First-principles data

compound  space group  system  functional  m_Mn at the TS [Bohr magnetons]
orthorhombic Mo₂C  Pbcn  Mn interstitial migration, axes a < c < b  RPBE on r2SCAN geometries  0.82